r2SCAN predicts that YW<sub>4</sub>B (Pmmn) has a formation energy of -0.13 eV per atom.
r2SCAN gives chalcopyrite CuGaS<sub>2</sub> a formation energy of -0.71 eV per atom.
PBEsol predicts that VMn<sub>2</sub> (I4/mmm) has a formation energy of -0.08 eV per atom.
r2SCAN predicts that Ba<sub>3</sub>O<sub>2</sub>(O<sub>2</sub>) (P2<sub>1</sub>/c) has a formation energy of -2.46 eV per atom.
r2SCAN+rVV10 predicts that NaSbSe<sub>2</sub> (C2/c) has a formation energy of -0.75 eV per atom.
r2SCAN gives Al3C2N (P21/m) a formation energy of -0.59 eV per atom.
r2SCAN+rVV10 gives FeVS2 (C2/c) a formation energy of -0.90 eV per atom.
r2SCAN+rVV10 predicts that Cr<sub>2</sub>SnTe<sub>5</sub> (C2/m) has a formation energy of -0.31 eV per atom.
r2SCAN predicts that LiFeGe (F-43m) has a formation energy of 0.10 eV per atom.
r2SCAN+rVV10 gives TeS<sub>2</sub> (C2) (spin-unpolarized) a formation energy of 0.05 eV per atom.
r2SCAN gives LiCr4AlC2 (Pmma) a formation energy of 0.03 eV per atom.
r2SCAN+U predicts that SrCrF<sub>5</sub> (P2<sub>1</sub>2<sub>1</sub>2<sub>1</sub>) has a formation energy of -3.58 eV per atom.
r2SCANh predicts that La<sub>4</sub>Y<sub>2</sub>O<sub>9</sub> (C2/m) has a formation energy of -3.75 eV per atom.
LAK predicts that LiCaP (Imm2) has a formation energy of -1.07 eV per atom.
r2SCAN+rVV10 gives Ti<sub>3</sub>Cu<sub>3</sub>Sb<sub>4</sub> (R-3m) a formation energy of -0.33 eV per atom.
r2SCAN predicts that Ca<sub>2</sub>MoCu (Pmma) has a formation energy of 0.33 eV per atom.
r2SCAN+rVV10 gives Sn<sub>2</sub>VO<sub>4</sub>F (P2<sub>1</sub>) a formation energy of -2.17 eV per atom.
r2SCAN+rVV10 predicts that Mo<sub>2</sub>S<sub>5</sub> (C2) has a formation energy of -0.83 eV per atom.
r2SCAN predicts that CaTh<sub>2</sub>Sc (Fm-3m) has a formation energy of 0.25 eV per atom.
revTPSS gives TiVGe (I4/mmm) a formation energy of -0.68 eV per atom.
r2SCAN predicts that Y<sub>9</sub>C (P6<sub>3</sub>/mmc) has a formation energy of -0.11 eV per atom.
r2SCAN+rVV10 predicts that BiSnGeO5 (P4/mmm) has a formation energy of -1.43 eV per atom.
r2SCAN+rVV10 gives Be<sub>2</sub>(NO<sub>3</sub>)<sub>3</sub>F (C2) a formation energy of -1.10 eV per atom.
r2SCAN predicts that Sc<sub>2</sub>Fe<sub>3</sub>Ge<sub>2</sub>Si<sub>3</sub> (P4/mnc) has a formation energy of -0.44 eV per atom.
r2SCAN+rVV10 predicts that CoGaNbS<sub>4</sub> (Pm) has a formation energy of -0.91 eV per atom.
r2SCAN predicts that CaIn<sub>2</sub>O<sub>4</sub> (Cmcm) (spin-unpolarized) has a formation energy of -2.25 eV per atom.
r2SCAN+rVV10 gives Hf<sub>6</sub>AlP<sub>2</sub> (Fddd) a formation energy of -0.88 eV per atom.
r2SCAN predicts that Si4CN4 (P21) has a formation energy of -1.00 eV per atom.
r2SCAN+U predicts that Fe<sub>2</sub>OF<sub>4</sub> (Pmma) has a formation energy of -2.36 eV per atom.
r2SCAN+rVV10 gives GaSnNO<sub>4</sub> (Pmn2<sub>1</sub>) a formation energy of -1.60 eV per atom.
r2SCAN predicts that Sr2LaO3 (C2/m) has a formation energy of -2.97 eV per atom.
r2SCAN predicts that Mn6AlSb (P4/mmm) has a formation energy of -0.12 eV per atom.